DFT results

Na$_3$SiS$_3$ (P2$_1$/c, #14); DFT (r2SCAN); energy above hull (E$_{hull}$) 0.0 meV per atom; energy of cohesion 3.63 eV/atom; ρ 2.12 g/cm3
Fr2BaNb2O7 (C2/m); DFT (r2SCAN); energy above hull (E$_{hull}$) 3 meV per atom; ρ 6.98 g/cm3; E$_{form}$ (SOC) -2.797 eV/atom